{"compound": "beta-Si3N4", "system": "complex formed by the nitrogen vacancy and a magnesium substitutional on silicon (VN–MgSi), Cs-symmetric defect, net charge -1", "method": "DFT (r2SCAN)", "mean distance from Mg to 3 N neighbours (for the defect's Mg) [Å]": 1.945, "net spin moment [μB]": 0}